Within GGA-PBEsol, the band of the Hf-Cl stretch of Cl bonded to Hf (one mode per cell) at the reacting site before the step O-H* + (O)2HfCl2* → (O)3HfCl* + HCl (earlier: HfCl4 binds at O-H and loses Cl as HCl, then the grafted group loses Cl as HCl to another O-H) on OH-terminated α-Al2O3(0001) with 15.3 bridging OH nm⁻² (1.4 nm² surface cell) (remark: such values missed their lab check in r2SCAN+rVV10; less sure, as it couples to atoms that were held) is found to have a harmonic frequency of 327 1/cm.

B_Zr in a-ZrB2 (arithmetic mean over sites) was studied in r²SCAN (remark: not checked against measurements; a learned potential made the glass; some hops differ from the host atom's; some hops don't start from their lowest state; sites were chosen for an easy hop of the host's atom), where its binding energy of the solute–V_Zr pair at neighbouring sites (positive = bound) equals -0.16 eV and its difference in vacancy-mediated diffusion activation energy from Zr self-diffusion, taken as barrier difference less vacancy binding energy equals -0.29 eV.

Within optB86b-vdW on r2SCAN geometries, vacancy-assisted Rh migration in NiSi (nickel monosilicide) (Pnma) (Ni sublattice, paired with V_Ni, lattice parameters b < a < c, rich limits at the elemental references or the onset of spontaneous vacancy formation, other compounds not considered) (remark: the same calculation in r2SCAN missed its lab check; diffusion in real samples may be far faster) is found to have a diffusion activation energy at the equilibrium vacancy concentration under Ni-rich conditions of 4.36 eV and a diffusion activation energy at the equilibrium vacancy concentration under Si-rich conditions of 3.38 eV.

Within r2SCAN on r2SCAN+rVV10 geometries, a surface O atom (bonded to H and Ti, and to Ti of the adsorbate; 0.3 Å above the adsorbate-free surface's top heavy atom) beside the adsorbed product of the step O-H* + TiBr4 → O-TiBr3* + HBr on hydroxylated anatase TiO2(001) surface (4.7 terminal OH/nm²) (at a coverage of 0.78/nm²) (remark: the real surface's full reconstruction is left out; the product may have lower forms) is found to have an O Bader charge (ground state) of -1.26 e and a Bader charge of O with the core hole (hole charge included) of -0.83 e.

The recoil ejection of Si from the surface of slab of Si0.5Ge0.5(100)-(2×1) with one H at each end of every surface dimer (kick along the outward normal to the Si atom, which has 3 Si-Ge and 1 Si-Si bonds to the surface and lies 2.69 Å below the highest atom, 1.22 nm² cell at 0 K) was studied in r2SCAN+rVV10 on r2SCAN geometries (remark: not checked against measurements), where its vertical dissociation energy for removing a neutral silicon atom at fixed geometry equals 8.68 eV.

a nitrogen dangling bond with three Ga neighbours plus an added F atom, near the interface of an Al2SiO5 on GaN(0001) stack (N-face GaN(000-1)/Al2SiO5, interface no. 2, 1.2 Å on the GaN side) was studied in r²SCAN (remark: one site in one model; the site was built around H, so may be tight; a lower structure may be missing; the passivant doesn't stay bonded at the defect; the defect moves or rebonds away from this site; its depth differs with its charge; not checked against measurements), where its energy gain on capture of a free F atom (positive if bound) without change of the charge state -1 equals 4.05 eV, its binding energy (BE) relative to gas-phase atomic F (E_F − E_VBM = 0 in GaN, positive means bound) equals 3.21 eV, its E_b vs. free F atom (E_F = E_v + E_g/2 in GaN, > 0 if bound) equals 4.05 eV and its BE w.r.t. free F atom (positive = bound, E_F at GaN CB edge) equals 5.06 eV.

polar orthorhombic ZrO2 (space group 29) with cation-site Tb at 18.8% and compensating O vacancies on 4.69% of the O sublattice (no applied stress, one SQS realization with cell contents Zr26Tb6O61) was studied in r2SCAN+rVV10 (remark: the polar phase is strongly distorted; a more distorted form of the stress-free polar phase is lower), where its mean Born dynamical charge of Tb equals 3.98 e, its mean Born dynamical charge of Zr equals 5.30 e and its mean Born dynamical charge of O equals -2.65 e.

Within LAK on r2SCAN geometries, an O atom (bonded to 3 In; 2.86 Å from the defect) at interstitial H (charge -1; as H on metal; nearest metals Zn at 1.6 Å, In at 2.0 Å, In at 3.3 Å, In at 3.3 Å and Zn at 3.4 Å) in amorphous 5:1:6 indium-gallium-zinc oxide (remark: such values missed their lab check; a learned potential made the glass; usually not the lowest form at this charge) is found to have a NQCC C_Q for ¹⁷O of 4.87 MHz.